solid Fe(C7H9O2)3 (C7H9O2 has SMILES CC(=O)C1=C([O-])CCC1), molecular solid, P21/c, 4 f.u. per primitive cell, assumed isostructural with the aluminum analogue / r2SCAN-D4//rev-vdW-DF2 (remark: the same calculation in rev-vdW-DF2 missed its lab check on differences between like compounds) / static sublimation energy (no vibrations): 176.5 kJ/mol / sublimation enthalpy at 298 K (estimated as the static energy minus 2RT): 171.5 kJ/mol / D4 dispersion part of the static sublimation energy: 102.1 kJ/mol
solid Zr(CH2tBu)(C5H5)2(Me) (CH2tBu has SMILES CC(C)(C)[CH2-]), molecular crystal of Pbca symmetry, primitive cell containing 8 formula units / PBE0-D4//rev-vdW-DF2 (remark: the same calculation in rev-vdW-DF2 missed its lab check on differences between like compounds) / static sublimation energy (no vibrations): 95.6 kJ/mol / sublimation enthalpy at 298 K (estimated as the static energy minus 2RT): 90.7 kJ/mol / D4 dispersion part of the static sublimation energy: 103.7 kJ/mol
solid Mg(C5Me5)(C2H12B2N)(thf) (C2H12B2N has SMILES [BH3-][N+]([BH3-])(C)C), molecular crystal, space group P21/c, 4 formula units per primitive cell / PBE0-D4//rev-vdW-DF2 (remark: the same calculation in rev-vdW-DF2 missed its lab check on differences between like compounds) / static sublimation energy (no vibrations): 110.3 kJ/mol / sublimation enthalpy at 298 K: 105.6 kJ/mol / D4 dispersion part of the static sublimation energy: 118.6 kJ/mol
solid Ga(C13H30N3S)(Me)2 (C13H30N3S has SMILES CC(C)(C)N=S(C)(=NC(C)(C)C)[N-]C(C)(C)C), hypothetical molecular crystal isostructural with the Al analogue, space group P21/c, 8 f.u. per primitive cell, ordered approximation to a disordered crystal / PBE0-D4//rev-vdW-DF2 (remark: the same calculation in rev-vdW-DF2 missed its lab check on differences between like compounds) / static sublimation energy (no vibrations): 96.4 kJ/mol / sublimation enthalpy at 298 K (estimated as the static energy minus 2RT): 91.4 kJ/mol / D4 dispersion part of the static sublimation energy: 106.2 kJ/mol
solid Hf(C12H24N3)2Cl2 (C12H24N3 has SMILES CC(C)N=C([N-]C(C)C)N1CCCCC1), molecular crystal, space group P-1, 2 formula units per primitive cell, hypothetical packing copied from the Ti analogue / rev-vdW-DF2 (remark: this method missed its lab check on differences between like compounds; this functional's sublimation energies depend on the pseudopotentials) / static sublimation energy (no vibrations): 180.0 kJ/mol / sublimation enthalpy at 298 K (estimated as the static energy minus 2RT): 175.0 kJ/mol / energy to separate the crystal into unrelaxed molecules: 193.2 kJ/mol / energy change of a free molecule on relaxing from its shape in the crystal: -13.2 kJ/mol
solid Ga(C8H11N2)2(Me) (C8H11N2 has SMILES CC(C)N=Cc1ccc[n-]1), molecular solid, P21/c, 8 f.u. per primitive cell, assumed isostructural with the aluminum analogue / r2SCAN+rVV10//rev-vdW-DF2 (remark: the same calculation in rev-vdW-DF2 missed its lab check on differences between like compounds) / static sublimation energy (no vibrations): 139.1 kJ/mol / sublimation enthalpy at 298 K (estimated as the static energy minus 2RT): 134.1 kJ/mol
solid Eu(C2H12B2N)3(thf) (C2H12B2N has SMILES [BH3-][N+]([BH3-])(C)C), molecular crystal, space group Pca21, 8 formula units per primitive cell, an ordered model of a disordered crystal / rev-vdW-DF2 (remark: this method missed its lab check on differences between like compounds; this functional's sublimation energies depend on the pseudopotentials) / static sublimation energy (no vibrations): 142.3 kJ/mol / sublimation enthalpy at 298 K (estimated as the static energy minus 2RT): 137.3 kJ/mol / energy to separate the crystal into unrelaxed molecules: 148.3 kJ/mol / energy change of a free molecule on relaxing from its shape in the crystal: -6.0 kJ/mol
solid Fe(C11H19Si)2 (C11H19Si has SMILES CC1(C)C=C[C-]([Si](C)(C)C)C=C1), P21/c molecular crystal with 8 formula units in the primitive unit cell / r2SCAN-D4//rev-vdW-DF2 (remark: the same calculation in rev-vdW-DF2 missed its lab check on differences between like compounds) / static sublimation energy (no vibrations): 109.0 kJ/mol / sublimation enthalpy at 298 K (estimated as the static energy minus 2RT): 104.0 kJ/mol / D4 dispersion part of the static sublimation energy: 84.9 kJ/mol
solid Gd(thd)3(bipy), molecular solid, P-1, 2 f.u. per primitive cell, assumed isostructural with the dysprosium analogue / PBE0-D4//rev-vdW-DF2 (remark: the same calculation in rev-vdW-DF2 missed its lab check on differences between like compounds) / static sublimation energy (no vibrations): 176.7 kJ/mol / sublimation enthalpy at 298 K: 172.4 kJ/mol / D4 dispersion part of the static sublimation energy: 220.9 kJ/mol
sublimation 1/2 Y2(C2H12B2N)6(s) → YB6C6H36N3(g) (C2H12B2N has SMILES [BH3-][N+]([BH3-])(C)C), molecular crystal, space group Pna2₁ (C₂ᵥ⁹, No. 33), Z = 4 / r2SCAN+rVV10//rev-vdW-DF2 (remark: the same calculation in rev-vdW-DF2 missed its lab check on differences between like compounds) / static sublimation energy (no vibrations): 116.5 kJ/mol / sublimation enthalpy at 298 K (estimated as the static energy minus 2RT): 111.5 kJ/mol
solid C3H9B3Cl9N3Si3 (SMILES Cl[Si](Cl)(Cl)CB1NB(C[Si](Cl)(Cl)Cl)NB(C[Si](Cl)(Cl)Cl)N1), R3c molecular crystal with 2 formula units in the primitive unit cell / r2SCAN+rVV10//rev-vdW-DF2 (remark: the same calculation in rev-vdW-DF2 missed its lab check on differences between like compounds) / static sublimation energy (no vibrations): 154.8 kJ/mol / sublimation enthalpy at 298 K: 150.5 kJ/mol
solid Y(C11H21Si2)3 (C11H21Si2 has SMILES C[Si](C)(C)c1cc[c-]([Si](C)(C)C)c1), P21/c molecular crystal with 4 formula units in the primitive unit cell / PBE0-D4//rev-vdW-DF2 (remark: the same calculation in rev-vdW-DF2 missed its lab check on differences between like compounds) / static sublimation energy (no vibrations): 153.4 kJ/mol / sublimation enthalpy at 298 K (estimated as the static energy minus 2RT): 148.4 kJ/mol / D4 dispersion part of the static sublimation energy: 192.1 kJ/mol